Compound & Symmetry & Functional & E$_f$ [eV atom⁻¹] \\
\hline
VCo$_3$ & P6$_3$/mmc & PBE & -0.18 \\